Computed values

Formula  Space group  Method  Volume [Å³ per atom]
cadmium yttrium selenide CdY4Se7  Cm  PET-OMat-S (machine-learned potential)  25.9
V-Pt-Zn compound V2Pt3Zn  P4/mmm  r2SCAN meta-GGA  14.1